Simulation summary

optB88-vdW//rev-vdW-DF2 run on Ru(hfac)2(CO)2 adsorbed on Ru(0001) precovered with 12.6 Si per nm², 1.59 nm² cell, hfac: hexafluoroacetylacetonate (remark: the same calculation in rev-vdW-DF2 missed its lab check on clean surfaces; an adsorbed state may be short-lived; the layer has a lower arrangement that the search missed; the search may have missed a lower arrangement of the layer) finished: binding energy to the surface (negative if bound) = -1.47 eV